{"compound": "Hg2Zn4S3Se3", "space_group": "P1", "system": "sulfur-site chlorine (ClS) (site 2 of 3), 1 in 6", "method": "PET-OMAD-S (machine-learned potential)", "substitution energy [eV]": 0.17}